{"compound": "tetragonal calcium iridium zinc germanide (Ca2Ir4ZnGe3)", "space_group": "P-4m2", "method": "PBEsol", "DOS near E_F (about ±0.4 eV) [states/eV per atom]": 0.376}
{"compound": "orthorhombic ZrIBr2", "space_group": "Cmcm", "system": "S substituting for Br, 1-in-16 replacement", "method": "LDA", "DOS near E_F (about ±0.4 eV) [states/eV per atom]": 0.420}
{"compound": "ScRhCuAl", "space_group": "F-43m", "system": "(110) surface, 8.7 Å film", "method": "HSE06", "calculated energy band gap [eV]": 0.00}
{"compound": "tetragonal magnesium scandium ruthenium carbide (MgSc2RuC)", "space_group": "P4/mmm", "system": "neutral native Mg interstitial, supercell of 30 atoms", "method": "GAM", "DOS near E_F (about ±0.4 eV) [states/eV per atom]": 0.499}
{"compound": "delafossite CuAlO2", "space_group": "R-3m", "system": "Ag substituting for Cu, 1 in 16", "method": "PBEsol+DMFT", "maximum long-time d-shell magnetic moment in the paramagnetic phase [μB]": 0.002, "largest instantaneous d-electron local moment [μB]": 0.368}
{"compound": "trigonal Mo2Hf2C3Si", "space_group": "P3m1", "method": "PBEsol+DMFT", "maximum long-time d-shell magnetic moment in the paramagnetic phase [μB]": 0.170, "largest instantaneous d-electron local moment [μB]": 1.743}
{"compound": "Ti6CrMn2Ir3", "space_group": "Cmmm", "method": "HSE06", "volume per atom [Å³ per atom]": 13.9}
{"compound": "Ba4PBiO", "space_group": "I4mm", "system": "(100) surface, 5.1 Å film", "method": "MACE-MPA-0 (machine-learned potential)", "surface energy σ [J m-2]": 0.28}
{"compound": "BaCaAg2Zn2", "space_group": "C2/m", "system": "Sr substituting for Ca, 1 in 4", "method": "r2SCAN+SOC", "DOS near E_F (about ±0.4 eV) [states/eV per atom]": 0.646}
{"compound": "tetragonal intermetallic YIr4Ga6", "space_group": "I-42m", "system": "(0 0 1)-oriented surface, 9.2 Å slab", "method": "HISS", "remark": "doubtful: it includes the strain energy of another functional's geometry", "surface energy σ [J m-2]": 1.81}
{"compound": "orthorhombic SnAuScS2Se", "space_group": "Cmcm", "method": "HSE06", "calculated smallest direct gap [eV]": 1.792}
{"compound": "Ho2SbO2", "space_group": "I4/mmm", "method": "MACE-MPA-0 (machine-learned potential)", "elastic tensor component C44 [GPa]": 16.59, "polycrystalline Poisson's ratio ν (Hill average)": 0.345, "polycrystalline longitudinal sound velocity [km/s]": 3.847, "aggregate shear-wave velocity V_S [km/s]": 1.870, "Debye temperature from elastic constants [K]": 233.7}